When the reaction [Cl]* + Hf(NMe2)4 → NMe2* + [Cl]Hf(NMe2)3 (Hf(NMe2)4 = tetrakis(dimethylamido)hafnium) at a full inhibitor layer of dichlorodimethylsilane (bound by SiMe2Cl2 → SiC2H6* + 2 Cl*; 2.0 per nm²) on bare tungsten(110) (1.48 nm² slab cell, gas phase at 10 Pa) is calculated with transition-state theory on r²SCAN+rVV10 (remark: not checked against measurements; from a constrained structure, not a true saddle; with estimated vibrations), the log10 of the prefactor of the reaction from the adsorbed state in s⁻¹ (250 °C) is 8.5 and the log10 of the rate constant of the reaction from the adsorbed state in s⁻¹ (250 °C) is 1.5.

When the reaction Mo(cht)(CO)2* + H2 → MoH(cht)(CO)2* + H* (with that H on an atom that held the fragment, with further changes of bonds) on amorphous HfO2 with 6.7 OH/nm² after Mo(cht)(CO)3 → Mo(cht)(CO)2* + CO (1.19 nm² slab cell, gas phase at 10 Pa) is calculated with transition-state theory on r²SCAN+rVV10 (remark: not checked against measurements; one patch of a glass that a learned potential made; other bonds change too; the precursor's own reaction is doubtful; the reference surface relaxed to a lower form; the saddle may be that of another motion; the surface rearranged as it relaxed; with estimated vibrations), the log10 of the prefactor of the reaction from the adsorbed state in s⁻¹ (250 °C) is 11.4 and the log10 of the rate constant of the reaction from the adsorbed state in s⁻¹ (250 °C) is 2.2.

When the reaction Ru(EtCp)2 → Ru(EtCp)* + EtCp* (Ru(EtCp)2 = bis(ethylcyclopentadienyl)ruthenium) at a full inhibitor layer of 1,2,4-triazole (bound by triazole → C2H2N3* + ½ H2; 5.4 per nm²), less one molecule per cell, on bare copper(111) (1.48 nm² slab cell, gas phase at 10 Pa) is calculated with transition-state theory on r²SCAN+rVV10 (remark: not checked against measurements; a lower path may exist; from a constrained structure, not a true saddle; the inhibitors move aside, over an unknown barrier; with estimated vibrations), the log10 of the prefactor of the reaction from the adsorbed state in s⁻¹ (250 °C) is 13.9 and the log10 of the rate constant of the reaction from the adsorbed state in s⁻¹ (250 °C) is -6.4.

When the reaction [C8H17S]* + MoO2Cl2 → Cl* + [C8H17S]MoO2Cl at a full inhibitor layer of 1-octanethiol (bound by OctSH → C8H17S* + ½ H2; 5.6 per nm²) on clean (100) surface of TiN (1.78 nm² slab cell, gas phase at 10 Pa) is calculated with transition-state theory on r²SCAN+rVV10 (remark: not checked against measurements; from a constrained structure, not a true saddle; its electronic state is in doubt; the top is only an upper limit; the top may be a constrained point on the way into the layer; with estimated vibrations), the log10 of the prefactor of the reaction from the adsorbed state in s⁻¹ (400 °C) is 12.2.

We ran transition-state theory on r²SCAN+rVV10 on the reaction [C2H2O2]H* + RuO4 → [C2H2O2]ORuO2(OH)* at a full inhibitor layer of acetic acid (bound by AcOH → C2H3O2* + ½ H2; 7.6 per nm²) on bare ruthenium(0001) (1.57 nm² slab cell, gas phase at 10 Pa) (remark: not checked against measurements; each molecule is taken to wait as the bound ion; from a constrained structure, not a true saddle; the adsorbed precursor is ionized, so this holds only at about one per cell; with estimated vibrations) and found that its log10 of the prefactor of the reaction from the adsorbed state in s⁻¹ (250 °C) is 10.9 and its log10 of the rate constant of the reaction from the adsorbed state in s⁻¹ (250 °C) is -1.4.